compound & case & method & remark & solute-induced increase in specific grain boundary resistance [fΩ m²] & specific resistance [fΩ m²] & mean electron reflection probability [%] & G/A (Landauer) [×10¹⁵ S/m²] \\
\hline
(131) twin boundary containing interstitial O atoms in TiSi$_{2}$ (Strukturbericht C54) & 1.37 solute atoms per nm², with a the shortest axis and c the longest & r2SCAN + Landauer transport & this method missed its lab check on pure metals' clean boundaries; may not be converged & -0.15 & 1.79 & 52.8 & 0.2945 \\
fluorite CoSi$_{2}$ Σ11 (113)[1$\bar{1}$0] STGB containing Zn substituted for Co & GB solute coverage = 1.07 atoms nm⁻² & r2SCAN + Landauer transport & this method missed its lab check on pure metals' clean boundaries; may not be converged & 0.42 & 2.40 & 65.8 & 0.2740 \\
O-decorated (20$\bar{2}$1)[1$\bar{2}$10] symmetric tilt grain boundary in hcp Ru & interstitial site, solute coverage 4.18 atoms/nm² & LAK + Landauer transport & the same calculation in r2SCAN missed its lab check on pure metals' clean boundaries; may not be converged & 0.154 & 0.620 & 48.2 & 0.7779 \\
S-decorated Σ7(321)/[$\bar{1}$11] STGB in fcc-Rh & substitutional at Rh site, 1.23 solute atoms/nm² & LAK + Landauer transport & the same calculation in r2SCAN missed its lab check on pure metals' clean boundaries; may not be converged & 0.008 & 0.503 & 53.9 & 1.072 \\
S at the Σ5 (310)[001] symmetric tilt grain boundary in fcc Cu & substituting for Cu, 4.95 solute atoms per nm² & r2SCAN + Landauer transport & this method missed its lab check on pure metals' clean boundaries; the solute changed the boundary's structure & 0.509 & 0.662 & 43.1 & 0.6510 \\
RuAl (CsCl prototype) with Al replaced by P at the Σ5 [001](310) STGB & GB solute coverage = 1.18 atoms nm⁻² & LAK + Landauer transport & the same calculation in r2SCAN missed its lab check on pure metals' clean boundaries; may not be converged & 0.070 & 2.64 & 77.4 & 0.2935 \\
B at the Σ3 CSL twist boundary on the (110) plane of bcc Mo & interstitial site, solute coverage 4.75 atoms/nm² & LAK + Landauer transport & the same calculation in r2SCAN missed its lab check on pure metals' clean boundaries; may not be converged & 0.229 & 1.02 & 53.2 & 0.5208 \\
NiAl (CsCl prototype) with Al replaced by Mg at the Σ5 [001](310) STGB & GB solute coverage = 3.86 atoms nm⁻² & LAK + Landauer transport & the same calculation in r2SCAN missed its lab check on pure metals' clean boundaries; may not be converged & 0.028 & 0.623 & 38.3 & 0.6156 \\
B at the (221)[1$\bar{1}$0] Σ9 STGB of fcc Ir & interstitial site, solute coverage 1.13 atoms/nm² & r2SCAN + Landauer transport & this method missed its lab check on pure metals' clean boundaries; may not be converged & 0.019 & 0.653 & 56.1 & 0.8587 \\
Cl substituting for Cu at the (211) twin boundary in θ-CuAl2 & GB solute coverage = 1.36 atoms nm⁻² & r2SCAN + Landauer transport & this method missed its lab check on pure metals' clean boundaries; may include another fault beside the boundary; may not be converged & 0.216 & 1.13 & 51.8 & 0.4586 \\
(110) twin grain boundary in MnP-type NiSi decorated with interstitial B atoms & GB solute coverage = 2.94 atoms nm⁻² & PBEsol + Landauer transport & the same calculation in r2SCAN missed its lab check on pure metals' clean boundaries; may not be converged & -0.1 & 1.05 & 39.3 & 0.3737 \\